First-principles data

AgZnGaSe3 [I-42d, no. 122], V_Zn⁰ center / r2SCAN / change of the net moment by a vacancy: 0.00 μB
Y3Fe2Ru4 [P-1], neutral Fe vacancy / r²SCAN+rVV10 / change of the net moment by a vacancy: -6.18 μB
Tm2PbTe [R-3m, no. 166], V_Te⁰ center / r²SCAN+rVV10 (remark: 4f moments left out) / change of the net moment by a vacancy: 0.00 μB
Y3Ni6Ge5 [Immm, no. 71], V_Ni⁰ center / r2SCAN / change of the net moment by a vacancy: 0.00 μB
V3AsN [Cmcm, no. 63], Vac_N⁰ center / r2SCAN / change of the net moment by a vacancy: 0.01 μB
ZnBe2Te3 [Cc, no. 9], V_Te⁰ center / r²SCAN+rVV10 / change of the net moment by a vacancy: 0.00 μB
Li3FeN2 [Ibam, no. 72], V_N⁰ center / r2SCAN / change of the net moment by a vacancy: 1 μB
Zr2V2C3 [C2/m, no. 12], Vac_C⁰ center / r2SCAN / change of the net moment by a vacancy: 0.00 μB
ZnNiW2O8 [P2/c, no. 13], V_O⁰ center / r²SCAN+U / change of the net moment by a vacancy: 2 μB
CaVSiO5 [P21/c], neutral O vacancy / r²SCAN+U / change of the net moment by a vacancy: 0.00 μB
EuHfN2 [R-3m], neutral N vacancy / r2SCAN / change of the net moment by a vacancy: 0.10 μB
Y4Fe3Al16 [P4/mmm, no. 123], V_Fe⁰ center / r2SCAN / change of the net moment by a vacancy: 1.72 μB
Na4TeO5 [P-1, no. 2], V_O⁰ center / r²SCANh / change of the net moment by a vacancy: 0.00 μB
Y2ScN3 [Immm, no. 71], V_N⁰ center / r2SCAN / change of the net moment by a vacancy: 0.00 μB
AlIr2O6 [P321], neutral O vacancy / r2SCAN / change of the net moment by a vacancy: 3.55 μB
ZnHf6N4 [Cmcm, no. 63], V_N⁰ center / r2SCAN / change of the net moment by a vacancy: 0.00 μB
MgPt2Ga2 [Pmmn, no. 59], V_Ga⁰ center / r2SCAN / change of the net moment by a vacancy: 0.00 μB
Ti6SiN4 [Cmcm, no. 63], V_N⁰ center / r2SCAN / change of the net moment by a vacancy: 0.00 μB
Mn2GaO4 [Imma, no. 74], V_Mn⁰ center / r²SCAN+U / change of the net moment by a vacancy: 5 μB
Ir3Zn5 [Cmmm, no. 65], V_Ir⁰ center / r2SCAN / change of the net moment by a vacancy: 0.00 μB
Cu3AsS4 [P-43m, no. 215], V_Cu⁰ center / r2SCAN / change of the net moment by a vacancy: 0.00 μB
KBa4O5 [Immm], neutral O vacancy / r²SCAN+rVV10 / change of the net moment by a vacancy: -2.18 μB
TlAg2AlTe4 [I-4], neutral Te vacancy / r²SCAN+rVV10 / change of the net moment by a vacancy: 0.00 μB
La2NiTiO6 [P21/c], neutral O vacancy / r²SCAN+U / change of the net moment by a vacancy: 0.00 μB